a-SiCN:H with 39 at.% H (modeled as Si36N22C28H54), reaction Si-N + HBr → Si-Br + H-N of one molecule with one Si-N bond, at one 1.77 Å bond picked as typical, with the attacked Si bonded to 1 N and 3 C, and the leaving N to 3 Si at angles of 113° and 119° to the bond, at the transition state; r²SCAN+rVV10 (remark: the glass is a bond-switching model; the highest of 2 saddles); separation between the Si under attack and the departing N 2.59 Å; Si–Br_mol distance at the attacked Si 2.74 Å; distance between the Br of the molecule and the transferred H 2.09 Å; distance d(N–H) between the leaving and transferred atoms 1.04 Å